At the rev-vdW-DF2 level, ordered GaTe₀.₅Se₀.₅ (space group P3m1, No. 156) (P3m1-type order, 0% pairs of dissimilar atoms) shows an E − E(P6̄m2 order, 33% unlike pairs) of 1.019 meV per atom.